We ran r2SCAN+rVV10 on one H2O molecule in SiO₂ (amorphous, low density) (single-cell bottleneck in a ring containing 7 silicon and 7 oxygen atoms, center-to-nearest-atom distance 2.38 Å in the pristine glass, closest approach 1.89 Å between H and O, evaluated at the transition state) (remark: the glass is a bond-switching model; one of the path's saddles is unconfirmed, so the barrier may be too low; a lower path may be missing) and found that its Bader charge of the molecule is -0.02 e, its longest bond length in the molecule is 0.967 Å, its largest displacement of an atom of the glass is 0.42 Å and its strain energy of the glass is 0.13 eV.